First-principles data

In$_{4}$CuBiSe$_{8}$ (space group R3m)
functional: r2SCAN+rVV10
σ$_{abs}$/V for a small spherical nanoparticle in water at λ = 400–700 nm: 6.1 μm²/μm³
σ$_{abs}$/V for a small spherical nanoparticle in water at λ = 700–1350 nm: 1.2 μm²/μm³

Pu3Sb (space group Pm-3m)
functional: r2SCAN+rVV10
σ$_{abs}$/V for a small spherical nanoparticle in water at λ = 400–700 nm: 15 μm²/μm³
σ$_{abs}$/V for a small spherical nanoparticle in water at λ = 700–1350 nm: 4.4 μm²/μm³

Mg5Au4Al (space group P4/mmm)
functional: r2SCAN meta-GGA
σ$_{abs}$/V for a small spherical nanoparticle in water at λ = 400–700 nm: 7.4 μm²/μm³
σ$_{abs}$/V for a small spherical nanoparticle in water at λ = 700–1350 nm: 1.7 μm²/μm³

Sr2Pd2Al (space group Fdd2)
functional: r2SCAN meta-GGA
σ$_{abs}$/V for a small spherical nanoparticle in water at λ = 400–700 nm: 33 μm²/μm³
σ$_{abs}$/V for a small spherical nanoparticle in water at λ = 700–1350 nm: 5.5 μm²/μm³